First-principles data

crystal; space group; theory; atomic volume [Å³ per atom]
LaPd₂Zn; P6₃/mmc; MACE-MPA-0 (machine-learned potential); 21